Computed values

DFT-HSE06 run on CrV3P4 (Pm) finished: calculated band-gap energy = 0.0 eV
DFT-PBEsol run on NiAgPd₂In₂ (P3m1), under biaxial strain of -1% in the (112̄0) plane finished: calculated band-gap energy = 0.0 eV
DD-PBE0 run on SnGe₃O₆ (R3) finished: calculated band-gap energy = 4.4 eV
rev-vdW-DF2 run on MoSn₃Se₈ (P3m1), lattice parameters set to MoSn₃S₈ values finished: calculated band-gap energy = 0.0 eV
rev-vdW-DF2 run on Ga₆Te₂Se₃S (P3m1) finished: calculated band-gap energy = 0.4 eV
AM05 run on NiAs-type BaO (P63/mmc) finished: calculated band-gap energy = 2.4 eV [observed: BaO (Fm-3m): band gap = 4.2 eV (single crystal)]
HSE06+D3 run on CdBi2S4 (R-3m) finished: calculated band-gap energy = 1.7 eV
SCAN run on Hf₂Ni₃Si₄ (P3̄m1), lattice parameters set to Ti₂Ni₃Si₄ values finished: calculated band-gap energy = 0.0 eV